Calculations on Pt<sub>8</sub>Mg<sub>2</sub>Sb in P4/mmm, #123 with r2SCAN meta-GGA yield a per-atom electron population of the occupied Pt(5d) states of 9.1, an occupied Pt 5d band center relative to the Fermi level of -3.23 eV, a per-atom electron population of the occupied Sb(5s) states of 1.6, an occupied Sb 5s band center relative to the Fermi level of -10.32 eV, a per-atom electron population of the occupied Sb(5p) states of 3.3 and an occupied Sb 5p band center relative to the Fermi level of -4.52 eV. Calculations on Al<sub>8</sub>ZrY<sub>3</sub> in P3m1, #156 with r2SCAN meta-GGA yield a mean Bader basin volume V<sub>Bader</sub> of Y of 16.7 Å^3, a mean Bader basin volume V<sub>Bader</sub> of Zr of 18.9 Å^3 and a mean Bader basin volume V<sub>Bader</sub> of Al of 20.7 Å^3. Calculations on Al<sub>4</sub>Ga<sub>4</sub>Mg<sub>5</sub> in I4/m, #87 with r2SCAN meta-GGA yield a C<sub>16</sub> of -7.2 GPa. With r2SCAN+rVV10, we obtain for CeAgTlBr<sub>6</sub> in P-31c, #163 a minimum cerium–bromine bond distance d<sub>min</sub> of 2.80 angstrom, a minimum silver–bromine bond distance d<sub>min</sub> of 2.84 angstrom and a minimum thallium–bromine bond distance d<sub>min</sub> of 3.21 angstrom. Calculations on BaLa(BO3)2 in R-3 with HSE06 hybrid DFT yield a calculated E<sub>g</sub> (one spin channel) of 6.73 eV. With r2SCAN meta-GGA, we obtain for Ga<sub>5</sub>Mn<sub>2</sub>Ti<sub>4</sub> in P2/m, #10 an average QTAIM charge of Ti of 1.04 e, an average QTAIM charge of Mn of -0.39 e and an average QTAIM charge of Ga of -0.67 e. Calculations on Ce6B2C3Br3 in P2/m with r2SCAN meta-GGA yield an imaginary part of the interband dielectric function at 0.5 eV of 32, an imaginary part of the interband dielectric function at 0.75 eV of 18, an imaginary part of the interband dielectric function at 1 eV of 13, an imaginary part of the interband dielectric function at 1.25 eV of 12, an imaginary part of the interband dielectric function at 1.5 eV of 8.3 and an imaginary part of the interband dielectric function at 2 eV of 7.5. Calculations on Y<sub>3</sub>CaSr<sub>3</sub>Te<sub>8</sub> in R-3m, #166 with r2SCAN+rVV10 yield a real part of the dielectric function at 633 nm of 6.9 and an ε<sub>2</sub> at 633 nm of 0.42. With r2SCAN + SOC, we obtain for In<sub>2</sub>CuAgSe<sub>4</sub> in I-4, #82 a spin-orbit-induced spin splitting in the valence band of 0.00 meV, a valence-band spin-splitting coefficient α of 0.11 eV Å, an energy separation of the spin-split conduction bands of 1 meV and a conduction-band spin-splitting coefficient α of 0.31 eV Å. With r2SCAN+rVV10, we obtain for PdFr<sub>2</sub>Cl<sub>5</sub> in P4/mmm, #123 a minimum palladium–chlorine bond distance d<sub>min</sub> of 2.34 angstrom and a minimum francium–chlorine bond distance d<sub>min</sub> of 3.62 angstrom. With r2SCAN+rVV10, we obtain for RhCaSrSi in R3m, #160 an EFG tensor eigenvalue V<sub>zz</sub> for Sr of -3.83 ×10²¹ V/m², an electric field gradient asymmetry η at the strontium nucleus of 0.00, an absolute value of the nuclear quadrupole coupling constant of strontium of 28.3 MHz, a max. NQR freq. (Sr) of 4.71 MHz, an EFG tensor eigenvalue V<sub>zz</sub> for Ca of -0.16 ×10²¹ V/m² and an electric field gradient asymmetry η at the calcium nucleus of 0.00. With r2SCAN meta-GGA, we obtain for Al<sub>5</sub>IrHf in P4/mmm, #123 a density of states at the Fermi energy including spin-orbit interaction of 0.33 per eV per atom and a spin-orbit-corrected cohesive energy E<sub>coh</sub> of 4.96 eV per atom. With r2SCAN meta-GGA, we obtain for Sr2Cu2HfSe5 in C2/m a bulk modulus B<sub>0</sub> of 52 GPa. With r2SCAN meta-GGA, we obtain for Cs2PdH4F10 in P21/c a conduction-band effective mass along c of 3.3 m_e and an electron effective mass along [010] of 4.8 m_e. With r2SCAN meta-GGA, we obtain for Cu<sub>4</sub>NdP<sub>2</sub> in Pnnm, #58 an imaginary part of the interband dielectric function at 0.5 eV of 35, an imaginary part of the interband dielectric function at 0.75 eV of 37, an imaginary part of the interband dielectric function at 1 eV of 30, an imaginary part of the interband dielectric function at 1.25 eV of 23, an imaginary part of the interband dielectric function at 1.5 eV of 21 and an imaginary part of the interband dielectric function at 2 eV of 19. Calculations on NpCa<sub>2</sub>NaO<sub>6</sub> in R3, #146 with r2SCAN shifted to the HSE06 gap + SOC yield a zero-frequency electronic refractive index of 1.94, a high-frequency dielectric constant of 3.77, a n at 589 nm of 2.00, a birefringence in the long-wavelength limit of 0.029, a Δn(589 nm) of 0.034 and an Abbe number V<sub>d</sub> of 18. Calculations on ordered Li<sub>2</sub>Hf<sub>0.5</sub>Ti<sub>0.5</sub>O<sub>3</sub> in C2, #5 with r2SCAN meta-GGA yield a m<sub>e</sub>* (DOS) of 3.5 m_e, a conduction-band effective DOS at 300 K of 1.7e+20 per cm³, a spacing of the two lowest CBs of 0.12 eV, a hole effective mass of 2.1 m_e, a hole density-of-states effective mass of 6.0 m_e and a VB effective density of states at 300 K of 3.7e+20 per cm³. With r2SCAN meta-GGA, we obtain for Dy<sub>4</sub>B<sub>6</sub>O<sub>15</sub> in C2/c, #15 (remark: 4f levels left out) a slope of E<sub>g</sub> versus pressure of 1.8 meV/GPa, a calculated volumetric deformation potential of the energy gap of -0.31 eV, a calculated slope of the minimum direct gap vs. ln(V/V<sub>0</sub>) of -0.16 eV and a B of 171 GPa. Calculations on CrVB<sub>2</sub> in Amm2, #38 with r2SCAN meta-GGA yield an imaginary part of the interband dielectric function at 3 eV of 16 and an imaginary part of the interband dielectric function at 5 eV of 11. Calculations on C4H10Bi in P21/c with r2SCAN+rVV10 yield a calculated smallest direct gap including spin–orbit coupling (SOC) of 2.46 eV. Calculations on Bi<sub>4</sub>Pd<sub>4</sub>Hf<sub>3</sub> in I-42m, #121 with HSE06 hybrid DFT yield a calculated smallest direct band-gap energy E<sub>g</sub>,dir of 0.96 eV, a calculated electronic band gap E<sub>g</sub> with SOC included of 0.36 eV and a calculated smallest direct gap including spin–orbit coupling (SOC) of 0.92 eV. Calculations on GaCd<sub>2</sub>Ca<sub>3</sub> in P-3m1, #164 with r2SCAN meta-GGA yield a R at λ = 450 nm of 59 %, a R at λ = 550 nm of 50 %, a R at λ = 633 nm of 59 % and a R at λ = 650 nm of 59 %. Calculations on Y2Ni2Si2C in C2/m with r2SCAN meta-GGA yield a real part of the dielectric function at 633 nm of 2.9 and an ε<sub>2</sub> at 633 nm of 12. With HSE06 hybrid DFT, we obtain for CeTlRb<sub>2</sub>Cl<sub>6</sub> in P2<sub>1</sub>/c, #14 a calculated bandgap energy of 4.78 eV.